crystal & system & functional & remark & formation energy (charge +5, Fermi level at VBM) [eV] \\
\hline
1T-hafnium disulphide & Ta at an interstitial site, chemical potentials referenced to the elemental phases & HSE06 & a lower state may be missing; not converged with the cell's size; an unsure finite-size correction; a hybrid suits this metal reservoir poorly; not checked against measurements & -4.27 \\